Computed values

Within rev-vdW-DF2, substitutional Co (for Sc) at the Al₃Sc(111)‖BLG coincidence interface (one solute atom per 0.87 nm², matched at 3:16 surface cells, rotated by 30°, graphene strained by 1.8% and 1.8%) (remark: not checked against measurements; an idealized interface, with no sites tried inside the graphene) is found to have a segregation energy from a substitutional site in bulk Al3Sc (negative if bound) (most stable site) of -0.49 eV.
Cu on the Al site at the coincidence interface between Al₃Sc(111) and N-terminated TaN(0001) in the WC structure (one solute atom per 0.87 nm², matched at 1:4 surface cells, rotated by 0°, TaN strained by -1.6% and -1.6%) was studied in DFT (PBEsol) (remark: not checked against measurements; an idealized interface, with no sites tried inside the TaN), where its segregation energy from a substitutional site in bulk Al3Sc (negative if bound) (most stable site) equals 0.08 eV.